{"formula": "Sc2Ag2O", "sg": "Fd-3m", "xc": "a learned potential, on a structure that the potential relaxed and DFT didn't", "volume by a learned potential, on a structure that it relaxed and DFT didn't [Å³ per atom]": 18.75, "formation energy by a learned potential, on a structure that it relaxed and DFT didn't [eV per atom]": -1.178, "energy above rivals by a learned potential, on a structure that it relaxed and DFT didn't [meV per atom]": 329}
{"formula": "Tl2PdAs2Se5", "sg": "C2/c", "case": "temperature: 300", "xc": "Boltzmann equation in r²SCAN+rVV10", "mean lattice thermal conductivity in r2SCAN with dispersion forces at 300 K [W/(m K)]": 0.48, "lattice thermal conductivity in its worst direction at 300 K by the Boltzmann equation in r2SCAN [W/(m K)]": 0.37, "ratio of the best direction's lattice thermal conductivity to the worst's at 300 K by the Boltzmann equation in r2SCAN": 1.63, "mean width of the phonons, as a share of their frequency, at 300 K by the Boltzmann equation in r2SCAN [%]": 4.46, "share of the lattice thermal conductivity that is tunnelling between modes at 300 K by the Boltzmann equation in r2SCAN [%]": 29.04}
{"formula": "NaMg2Si4As7", "sg": "P21", "xc": "DFT (LDA)", "formation energy [eV per atom]": -0.21}
{"formula": "ordered Mg0.5Cd0.5S", "sg": "R3m", "case": "(01-18)-oriented surface", "xc": "DFT (r2SCAN)", "surface energy [J/m²]": 0.56}